PBEsol gives F atoms randomly occupying interstitial sites in copper dialuminide (CuAl₂) [I4/mcm] (c = 6.2/100 per lattice site) a closest F···F contact of 4.25 Å, a minimum interatomic distance r_min for F-Cu pairs of 3.16 Å, a minimum interatomic distance r_min for F-Al pairs of 1.78 Å, a closest Cu···Cu contact of 2.43 Å, a minimum interatomic distance r_min for Cu-Al pairs of 2.46 Å and a closest Al···Al contact of 2.62 Å.